1. BaPuO4(OH)·H2O (P-1): r²SCAN shifted to the HSE06 gap direct absorption edge (α = 1 μm⁻¹) 3.80 eV, calculated offset of the absorption onset above the band gap 0.20 eV, direct absorption edge (α = 10 μm⁻¹) 4.10 eV, α_dir(589 nm) 0.00 per μm, maximum theoretical PV efficiency for a 0.5-micrometer-thick absorber (direct absorption only) 0.3 %
2. C2H5N4O3PZn (P21/c): r²SCAN+rVV10 shifted to the HSE06 gap direct absorption edge (α = 1 μm⁻¹) 6.13 eV, calculated offset of the absorption onset above the band gap 0.02 eV, direct absorption edge (α = 10 μm⁻¹) 6.13 eV, α_dir(589 nm) 0.00 per μm, maximum theoretical PV efficiency for a 0.5-micrometer-thick absorber (direct absorption only) 0.0 %